Simulation summary

Calculations on In substituting for Cd (In_Cd) (next to 3 S and 1 Se) in Cd6S4SeTe (R3, rhombohedral) (sublattice concentration 1/12) with rMS-RPBEl (remark: doubtful: the moment doesn't fit the electron count, so bands are partly filled on this k-mesh) yield a M_tot per cell of 0.780 Bohr magnetons and a maximum spin magnetic moment on a single atom of 0.222 Bohr magnetons. Calculations on Cl substituting for O (Cl_O) (site 2 of 3) in yavapaiite-type BaZrP2O8 (sublattice concentration 1/32) with DFT (PBEsol) yield a M_tot per cell of 1 Bohr magnetons and a maximum spin magnetic moment on a single atom of 0.136 Bohr magnetons. With LDA+U, we obtain for a neutral O interstitial in LaNiO6At (P312) (27-atom cell) (remark: doubtful: the moment doesn't fit the electron count, so bands are partly filled on this k-mesh) a M_tot per cell of 0.946 Bohr magnetons and a maximum spin magnetic moment on a single atom of 0.112 Bohr magnetons. With DFT (PBEsol), we obtain for Cl substituting for S in MgCd5STe5 (P3m1) (1 in 4) (remark: doubtful: the moment doesn't fit the electron count, so bands are partly filled on this k-mesh) a M_tot per cell of 0.555 Bohr magnetons and a maximum spin magnetic moment on a single atom of 0.042 Bohr magnetons. Calculations on Sc substituting for Ca (Sc_Ca) in a sheet of CaS2O6 (sublattice concentration 1/4) with DFT (PBEsol) yield a M_tot per cell of 1 Bohr magnetons and a maximum spin magnetic moment on a single atom of 0.592 Bohr magnetons. With EV93, we obtain for a neutral Al-site vacancy (V_Al) (site 2 of 2) in InGa5Al2N8 (P-42m, tetragonal) (32-atom simulation cell) a M_tot per cell of 3 Bohr magnetons and a maximum spin magnetic moment on a single atom of 0.457 Bohr magnetons. With optB86b-vdW, we obtain for Ba substituting for K (Ba_K) in a sheet of KOsOBr4 (sublattice concentration 1/4) (remark: doubtful: the cells may be in different spin or electronic states, so their differences needn't come from the stated change) a M_tot per cell of 0.993 Bohr magnetons. With r2SCAN meta-GGA, we obtain for Ag substituting for Mn (next to 4 Co and 4 Mn) in Mn2CoAl (F-43m) (1 in 16) (remark: doubtful: the moment doesn't fit the electron count, so bands are partly filled on this k-mesh) a M_tot per cell of 58.89 Bohr magnetons and a maximum spin magnetic moment on a single atom of 3.602 Bohr magnetons. Calculations on a neutral Ga vacancy (site 1 of 4) in Ga4AlP5 (R3m) (40-atom cell) with DFT-LDA yield a M_tot per cell of 0.915 Bohr magnetons and a maximum spin magnetic moment on a single atom of 0.150 Bohr magnetons. Calculations on Bi substituting for Se (Bi_Se) (site 3 of 3) in WMoSSe3 (P2/m, monoclinic) (sublattice concentration 1/12) with HLE17 yield a M_tot per cell of 1.002 Bohr magnetons and a maximum spin magnetic moment on a single atom of 0.214 Bohr magnetons. Calculations on neutral antisite Sc on the Rh sublattice (Sc_Rh) in ScRhZn4 (F-43m, cubic) (24-atom simulation cell) with optB86b-vdW (remark: doubtful) yield a M_tot per cell of 0.370 Bohr magnetons and a maximum spin magnetic moment on a single atom of 0.101 Bohr magnetons. Calculations on Ti substituting for Lu in LuCuO2 (P63/mmc) (1 in 8) with MS-PBEl yield a M_tot per cell of 1 Bohr magnetons and a maximum spin magnetic moment on a single atom of 0.883 Bohr magnetons. With DFT (PBEsol), we obtain for N substituting for O (N_O) (6-fold site) in lanthanum(III) oxide (C2/m, monoclinic) (doped at 1 in 18, biaxially strained by -1% in the (11-20) plane) (remark: doubtful) a M_tot per cell of 1 Bohr magnetons and a maximum spin magnetic moment on a single atom of 0.522 Bohr magnetons. Calculations on Au substituting for Mo (Au_Mo) in molybdic oxide-II (sublattice concentration 1/8) with rVV10 (remark: doubtful: the cell isn't fully relaxed) yield a M_tot per cell of 1 Bohr magnetons and a maximum spin magnetic moment on a single atom of 0.782 Bohr magnetons. Calculations on Mn substituting for Al (Mn_Al) in GaAlNP (Pmn21, orthorhombic) (12.5% Mn substitution) with DFT (PBEsol) yield a M_tot per cell of 3.926 Bohr magnetons and a maximum spin magnetic moment on a single atom of 2.877 Bohr magnetons. With DFT (PBEsol), we obtain for Ge substituting for Al in K2H2AlOF5 (Cmcm) (1 in 4) a M_tot per cell of 1 Bohr magnetons and a maximum spin magnetic moment on a single atom of 0.272 Bohr magnetons. With DFT (PBEsol), we obtain for a neutral O-site vacancy (V_O) (3-fold site) in calcium titanium oxide (Imma, orthorhombic) (40-atom simulation cell) (remark: doubtful: the moment doesn't fit the electron count, so bands are partly filled on this k-mesh) a M_tot per cell of 1.508 Bohr magnetons and a maximum spin magnetic moment on a single atom of 0.105 Bohr magnetons. Calculations on As substituting for S (As_S) (site 1 of 3) in a sheet of Hf2Pt2S3Se5 (sublattice concentration 1/9) with r2SCAN+D3(BJ)-ATM yield a M_tot per cell of 1 Bohr magnetons and a maximum spin magnetic moment on a single atom of 0.380 Bohr magnetons. With r2SCAN meta-GGA, we obtain for Ba substituting for Y (Ba_Y) in orthorhombic lanthanum yttriate (sublattice concentration 1/8) a M_tot per cell of 1 Bohr magnetons and a maximum spin magnetic moment on a single atom of 0.470 Bohr magnetons. Calculations on Ru substituting for In in delafossite CuInO2 (R-3m) (1 in 7) with r2SCAN meta-GGA yield a M_tot per cell of 1 Bohr magnetons and a maximum spin magnetic moment on a single atom of 0.865 Bohr magnetons. With TASK, we obtain for N substituting for O (N_O) (next to 2 Bi and 1 In) in InBiO4 (P2/c, monoclinic) (sublattice concentration 1/16) a M_tot per cell of 1 Bohr magnetons and a maximum spin magnetic moment on a single atom of 0.779 Bohr magnetons. With r2SCAN+D3(BJ), we obtain for a neutral F interstitial (F_i) in Sr3CaF8 (I4/mmm, tetragonal) (48-atom simulation cell) a M_tot per cell of 1 Bohr magnetons and a maximum spin magnetic moment on a single atom of 0.554 Bohr magnetons. Calculations on In substituting for Sn (In_Sn) in Ba3Sn2O7 (I4/mmm, tetragonal) (sublattice concentration 1/4) with r2SCAN+rVV10 yield a M_tot per cell of 1 Bohr magnetons and a maximum spin magnetic moment on a single atom of 0.171 Bohr magnetons. Calculations on a neutral O-site vacancy (V_O) (site 1 of 4) in Mg2CuAs2O8 (P-1, triclinic) (26-atom simulation cell) with PBEsol+U+D3(BJ) yield a M_tot per cell of 0.000 Bohr magnetons and a maximum spin magnetic moment on a single atom of 0.000 Bohr magnetons. Calculations on vanadium substituting for Mo (next to 3 S and 3 Se) in W2Mo2S5Se3 (Cm, monoclinic) (sublattice concentration 1/4) with HSE06+D3(BJ) (remark: doubtful) yield a M_tot per cell of 0.500 Bohr magnetons and a maximum spin magnetic moment on a single atom of 0.772 Bohr magnetons. With optPBE-vdW, we obtain for a neutral O vacancy (2-fold site) in ZnV2O6 (Amm2) (36-atom cell) a M_tot per cell of 1.993 Bohr magnetons and a maximum spin magnetic moment on a single atom of 0.891 Bohr magnetons. Calculations on a neutral Li-site vacancy (V_Li) (6-fold site) in K2Li3I5 (C2/m, monoclinic) (30-atom simulation cell) with SOGGA (remark: doubtful: the moment doesn't fit the electron count, so bands are partly filled on this k-mesh) yield a M_tot per cell of 0.747 Bohr magnetons and a maximum spin magnetic moment on a single atom of 0.068 Bohr magnetons. Calculations on N substituting for O (N_O) (site 3 of 3) in beta-trilithium phosphate (sublattice concentration 1/16) with optPBE-vdW yield a M_tot per cell of 0.999 Bohr magnetons and a maximum spin magnetic moment on a single atom of 0.524 Bohr magnetons. Calculations on As substituting for S (As_S) (next to 3 Ag, 2 Ba and 1 Bi) in Ba2Ag5BiS6 (C2/m, monoclinic) (8.33% As substitution) with MS0 (remark: doubtful) yield a M_tot per cell of 0.332 Bohr magnetons and a maximum spin magnetic moment on a single atom of 0.077 Bohr magnetons. With r2SCAN meta-GGA, we obtain for Ga substituting for V in CaV2O6 (C2/m) (1 in 6) a M_tot per cell of 2 Bohr magnetons and a maximum spin magnetic moment on a single atom of 0.962 Bohr magnetons. With r2SCAN+rVV10, we obtain for Fe substituting for Ga (Fe_Ga) in chalcopyrite copper gallium disulfide (sublattice concentration 1/8) a M_tot per cell of 5 Bohr magnetons and a maximum spin magnetic moment on a single atom of 3.581 Bohr magnetons. With DFT (PBEsol), we obtain for a neutral Sn-site vacancy (V_Sn) in SnGeSi4N8 (I-4, tetragonal) (56-atom simulation cell) a M_tot per cell of 4 Bohr magnetons.